Simulation summary

NbMo5 (space group C2/m), Ta substituting for Nb, 1 in 6 / HSE03 / density of states within about 0.4 eV of the Fermi level: 0.471 states/eV per atom
Ca5CoO6 (space group C2/m), neutral H(i), 36-atom simulation cell / GW (G0W0@r2SCAN) (remark: doubtful) / calculated widest gap near the Fermi level: 2.122 eV
TaRuP (space group Pnma), neutral Ru(Ta), 24-atom host supercell, chemical potentials taken from the elemental phases / r2SCAN+SOC (remark: doubtful: it includes the strain energy of another functional's geometry) / defect formation energy: 1.4 eV
RhCo3 (1 1 0) surface (space group P4/mmm), 5.4 Å thick film / r²SCAN / work function: 4.6 eV
Sr2Au6Ge3 (space group P31m), Ag substituting for Au (3-fold site), 1 in 18 / HSE06 / density of states within about 0.4 eV of the Fermi level: 0.340 states/eV per atom
Sr2NiO3Cl (1 0 0) surface (space group P4/nmm), 5.7 Å thick film / HSE06 / calculated band gap: 0.0 eV
CaSn2Se3 (space group C2/m), (010) surface, 12.7 Å film / HISS (remark: doubtful: it includes the strain energy of another functional's geometry) / surface energy: 0.4 J/m²
ordered W0.8Mo0.2Si2 (space group C2/m) / r²SCAN / shortest distance between two atoms: 2.575 Å
Ti2Rh (space group I4/mmm), Au(Ti), 1 of 18 replaced / r²SCAN / density of states within about 0.4 eV of the Fermi level: 0.704 states/eV per atom
Ta9As2Te16 (space group P1), pair in the close arrangement / r2SCAN+rVV10+SOC (remark: doubtful: it includes the strain energy of another functional's geometry) / interaction energy of the pair (negative for attraction): 0.058 eV
TaMoC2 (space group P-6) / optB88-vdW / density of states within about 0.4 eV of the Fermi level: 0.325 states/eV per atom
antifluorite Li2S (space group Fm-3m), (110) surface, 8.0 Å film / PBEsol / ionization potential: 5.4 eV
MnAuSe4 (space group P2/m) / MS0 / density of states within about 0.4 eV of the Fermi level: 0.220 states/eV per atom / spin polarisation near the Fermi level: -70.42 % / largest spin moment on one atom: 2.059 μB
YScAg4 (space group Cmmm), (100) surface, 10.2 Å film / r2SCAN+rVV10 / work function: 3.9 eV
TiNbMo2 (space group P4/mmm), Pb(Mo), 1 of 16 replaced / r2SCAN+rVV10 (remark: doubtful) / substitution energy: 0.0 eV
CaAu2In (space group Fm-3m) / LDA / density of states within about 0.4 eV of the Fermi level: 0.360 states/eV per atom
SrRh2SiGe (space group I4mm) / r²SCAN / density of states within about 0.4 eV of the Fermi level: 0.320 states/eV per atom
L12 ZrPt3 (1 1 1) surface, 6.9 Å thick film / PBEsol / calculated band gap: 0.0 eV
FePO4 (space group P-1), neutral V(O) (site 3 of 4), 36-atom host supercell, chemical potentials taken from the elemental phases / HSE06 (remark: doubtful: it includes the strain energy of another functional's geometry) / defect formation energy: 4.4 eV
PdAl2, (110)-oriented film, approximately 15 Å thick, with Cd on the outermost Al sites / HSE06 (remark: doubtful) / density of states within about 0.2 eV of the Fermi level: 0.355 states/eV per atom
CaMnIn5 (space group P4/mmm), neutral V(Ca), 28-atom simulation cell / r²SCAN / mean outward shift of the defect site's first shell of neighbours: -0.095 Å / largest shift of a host atom: 0.143 Å
Fe2Co2Al (0001) surface (space group R-3m), 12.3 Å thick film / PBEsol+DMFT / largest lasting moment of a d shell in the paramagnet: 2.676 μB / largest instantaneous moment of a d shell: 2.832 μB
Sc2FeS4 (space group I4_1/amd), Al(Fe), 1 of 4 replaced / PBEsol / lattice constant a: 7.307 Å / lattice constant c: 10.33 Å / mean distance from the doped site to its 4 nearest neighbours: 2.277 Å / change in volume per atom: 0.022 %
SnSCNF (space group Pnma), neutral S vacancy, 40-atom cell / HSE12+SOC / calculated widest gap near the Fermi level: 3.978 eV / calculated gap between filled and empty levels: 3.978 eV